formula & symmetry & system & theory & remark & result \\
\hline
otherwise clean Si(001)-2×1 with its in-plane lattice constant strained by −3.0% & - & reaction BH2* → BH* + H* (decomposition of an adsorbed fragment; the group's H moves to a surface Si atom that is three or more bonds from its site, and its B atom bonds to a surface Si atom that is two bonds from its site) at the two atoms of one dimer (Si-BH2 and Si-H), 2.22 nm² simulation cell & HSE06-D3(BJ)//r²SCAN+rVV10 & not checked against measurements; a state with two lone dangling bonds may have a lower, spin-polarized form; the surface rearranged as it relaxed & reaction energy -0.32 eV \\
wurtzite AlN alloyed with Sc at 33.3% of the cation sites & - & (0001) epitaxial film, -2% biaxial strain, alloy modeled by one Al$_{32}$Sc$_{16}$N$_{48}$ SQS & LDA & not checked against measurements & static permittivity perpendicular to c (at fixed strain) 9.62; static permittivity along c (at fixed strain) 12.21 \\
uncovered (0001) face of ruthenium & - & band of the C-H stretch of CH bonded to two C and Ru (the higher in wavenumber of 2 such; 3 modes per cell) at the reacting site after the step aniline → NHPh* + H* (aniline dissociates at a bond to H), slab model with a cell area of 1.0 nm² & rev-vdW-DF2 & not checked against measurements; the product may have lower forms & infrared intensity (per cell, field normal to the surface) 0.8 km/mol \\
an N vacancy near the interface of Al2O3 on GaN(0001) & - & 6.2 Å into the GaN from interface 2, the N face, (000-1), of GaN against Al2O3, at a site bonded to 4 Ga & HSE06 & one site in one model; a metastable level; this method missed its lab check & transition level above valence band of amorphous Al2O3 (+2/+1) 1.85 eV; transition level below conduction band of amorphous Al2O3 (+2/+1) 3.59 eV \\
the aqueous half-reaction [SeO2(OH)2] + 2 H⁺ + 2 e⁻ ⇌ [SeO(OH)2] + H2O & - & - & LC-ωPBE-D3(BJ)/SMD//B3LYP-D4 with no outer waters & the same calculation in ωB97M-V/SMD missed its lab check; the method's mean absolute error on like measurements is 0.44 V & standard reduction potential vs SHE 1.19 V \\
amorphous HfO2 with 6.7 OH per nm² & - & reaction O-H* + Hf(NMe2)4 → O-Hf(NMe2)3* + HNMe2 (Hf(NMe2)4 = tetrakis(dimethylamido)hafnium), 1.19 nm² cell & r²SCAN+rVV10 & one patch of a glass that a learned potential made & H-N distance at the transition state (a bond that the reaction forms) 1.50 Å; Hf-O distance at the transition state (a bond that the reaction forms) 2.56 Å; O-H distance at the transition state (a bond that the reaction breaks) 1.10 Å; Hf-N distance at the transition state (a bond that the reaction breaks) 2.18 Å; lower bound on the transition state's imaginary frequency 164 cm-1 \\
the gas-phase dissociation B(CO)⁺ → B⁺ + CO & - & - & ωB97M-V//ωB97X-D3(BJ) & not checked against measurements & dissociation energy at 0 K 0.79 eV \\
a-InGaZnO$_{4}$ obtained at a quenching rate of 3 K ps⁻¹ & - & O atom (bonded to 1 In, 1 Ga and 1 Zn; 2.45 Å from the defect) at interstitial H (charge -1; as H on metal; nearest metals Ga at 1.6 Å, Zn at 1.8 Å, Zn at 2.5 Å, Ga at 2.6 Å and Zn at 2.7 Å) & r²SCAN & such values missed their lab check; a learned potential made the glass; usually not the lowest form at this charge & quadrupole coupling C_Q of ¹⁷O 5.63 MHz; field-gradient asymmetry η 0.15 \\
gas-phase dissociative ionization e⁻ + TiCp(OMe)3 → TiCp(OMe)2⁺ + OCH3 + 2 e⁻ & - & - & r²SCAN-D4//ωB97X-D3(BJ) & not checked against measurements & thermochemical threshold energy at 0 K 9.84 eV \\
unpassivated Rh(111) surface & - & reaction Ru(dmbd)(CO)3 → Ru(dmbd)(CO)2* + CO* (dissociative adsorption; dmbd = 2,3-dimethylbutadiene), 0.99 nm² simulation cell & rev-vdW-DF2//r²SCAN+rVV10 & not checked against measurements; its electronic state is in doubt; r2SCAN+rVV10's magnetism here may be an artefact & adsorption energy before reaction (negative if bound) -2.91 eV; reaction energy (from the separated reactants to the product) -3.33 eV; reaction energy (from the separated reactants to the product, at the best site found) -3.98 eV \\
formation of Mo(CO)2* and CO* from Mo(CO)3* on (10-11)-oriented hexagonal MoSi2 with a terminating Si layer & - & - & r²SCAN+rVV10//rev-vdW-DF2 & the same calculation in rev-vdW-DF2 missed its lab check; no saddle, and the path may rise further; the top lies below the separated reactants or products & energy of the proposed path's top above the adsorbed reactant 0.35 eV \\
hexagonal SiC & P6$_{3}$mc, no. 186 & Si interstitial at the C-core 90° basal Shockley partial dislocation, 4H polytype, Burgers vector 1/3⟨1-100⟩, line along ⟨11-20⟩, glide plane (0001), core structure: glide set, with the double-period reconstruction, one defect per 12.3 Å of line & HSE06 on r²SCAN geometries & the same calculation in r2SCAN missed its lab check in Si & binding energy to the dislocation (positive if they attract, Fermi level at mid-gap, charge +1 at the core and +2 in the bulk) 5.33 eV; binding energy to the dislocation (positive if they attract, charge +2) 4.75 eV; binding energy to the dislocation (positive if they attract, charge 0) 6.41 eV \\
*CH$_{3}$N(CH)CH$_{3}$ → *CH$_{3}$N(C)CH$_{3}$ + *H on the Al/Co-terminated CoAl(110) facet & - & - & r²SCAN+rVV10//rev-vdW-DF2 & the same calculation in rev-vdW-DF2 missed its lab check; the saddle is mainly another motion than the bond's breaking; the slab's lower magnetic state isn't used & activation barrier from the adsorbed reactant 0.06 eV \\
amorphous 3:1:1 indium-gallium-zinc oxide & - & O atom (bonded to 3 In and 1 Zn; 3.45 Å from the defect) at an O vacancy holding two H (charge +2; as one H on metal and a hydroxyl; the missing O was bonded to 2 In and 2 Zn; nearest metals In at 2.0 Å, Zn at 2.2 Å, In at 2.4 Å, Zn at 2.7 Å and Zn at 3.1 Å) & r²SCAN & not checked against measurements; a learned potential made the glass; without the cell's charged background, about 0.2 eV higher per unit of positive charge; with the core hole its sign may differ & initial-state O 1s binding-energy shift (relative to its element's mean in the defect-free film) 0.17 eV; initial-state O 1s binding-energy shift (relative to the same atom without the defect) 0.26 eV \\
Si$_{0.5}$Ge$_{0.5}$(100)-(2×1):H (one H bonded to each dimer atom) & - & band of the rock of CH3 bonded to Si (mixed with the antisymmetric Si-C stretch of CH3 bonded to Si; the 3rd highest in wavenumber of 3 such; 3 modes per cell) at the reacting site after the step Si-H* + SiMe3(NMe2) → Si-SiMe3* + HNMe2, slab model with a cell area of 1.2 nm² & r²SCAN+rVV10 & one random arrangement of the alloy; the product may have lower forms & harmonic wavenumber (intensity-weighted mean) 693 cm-1; harmonic wavenumber with D in place of H 544 cm-1 \\
Hf3Al3C5 & P63/mmc & r2SCAN structure & HSE06 & - & mean Fermi velocity 10.0 ×10⁵ m/s \\
a-Al$_{2}$O$_{3}$ with an OH site density of 7.2 sites/nm² & - & reaction O-H* + BuCN → O-(BuCN·H)* (BuCN = pentanenitrile), 1.11 nm² supercell, gas pressure 10 Pa & transition-state theory on r²SCAN+rVV10 & this method missed its lab check on sticking probabilities; a higher saddle may lie on the way; one patch of a glass that a learned potential made; the product can fall back, so it assumes a further step that takes 1 s; the slab has a lower form & log10 of the net rate per site in s⁻¹, ignoring competing reactions (150 °C) -7.5; log10 of the net rate per site in s⁻¹, ignoring competing reactions (250 °C) -8.8; log10 of the net rate per site in s⁻¹, ignoring competing reactions (350 °C) -9.7; log10 of the net rate per site in s⁻¹, ignoring competing reactions (450 °C) -10.4 \\
Σ33 [11$\bar{2}$](714) symmetric tilt boundary in NiAl (CsCl structure) & - & - & PBEsol & not checked against measurements & work of separation 3.18 J/m² \\
cubic TaC & Fm$\bar{3}$m, no. 225 & Li interstitial defect (Li$_\text{i}$) & r²SCAN & not checked against measurements & solution energy (against bulk Li) 4.44 eV \\
amorphous 2:1:2 indium-gallium-zinc oxide & - & Zn atom (neighbours O at 1.93, 1.95 and 1.98 Å; H at 1.64 Å; nearest metal In at 2.82 Å; 1.64 Å from the defect) at interstitial H (charge -1; as H on metal; nearest metals Zn at 1.6 Å, In at 2.0 Å, Zn at 2.8 Å, Zn at 3.5 Å and Zn at 3.6 Å) & r²SCAN & not checked against measurements; a learned potential made the glass; usually not the lowest form at this charge; without the cell's charged background, about 0.2 eV higher per unit of positive charge; with the core hole its sign may differ & initial-state Zn 1s binding-energy shift (relative to its element's mean in the defect-free film) 0.05 eV; initial-state Zn 1s binding-energy shift (relative to the same atom without the defect) 0.04 eV \\
oxygen vacancy (V_O) in amorphous indium gallium zinc oxide with In:Ga:Zn = 4:2:3 & - & structure 3, 168 atoms per cell & HISS & a learned potential made the glass; not checked against measurements; corrected for the glass's own relaxation & long-range migration barrier from the deepest site (charge +2) 1.81 eV \\
ionizing electron–InO$_{2}$ collision yielding an InO cation made of loosely bound fragments, neutral O and 2 free electrons in the gas phase & - & - & PBE0-D3(BJ)//ωB97X-D3(BJ) & not checked against measurements & thermochemical threshold energy at 0 K 11.20 eV \\
LaF3(0001) & - & ligand transfer F* + Hacac → acac* + HF, which hands acac to a top La atom (originally bonded to 9 F), 1.33 nm² cell & r²SCAN+rVV10 & not checked against measurements; other bonds change too; the product has a lower form & reaction energy (from the separated reactants to the separated products) 0.42 eV; desorption energy of the gaseous product 0.85 eV \\
the reaction TiCpCl3(g) + 3/2 [AlCl3]2(g) + 9/2 H2(g) → TiAl(s) + AlCp(g) + AlCl3(g) + 9 HCl(g) & - & - & RPBE//rev-vdW-DF2 & this method missed its lab check, putting depositions too far uphill & electronic reaction energy 11.48 eV; reaction free energy with each gas at 1 bar (200 °C) 8.47 eV; reaction free energy with each gas at 1 bar (300 °C) 7.87 eV; reaction free energy with each gas at 1 bar (400 °C) 7.28 eV \\